B₄PAsSb₂ (R3m, rhombohedral), uniaxial strain ε = +0.5% along [112̄0] / PET-OMAD-S+D3(BJ) (machine-learned potential) / volume: 15 Å³ per atom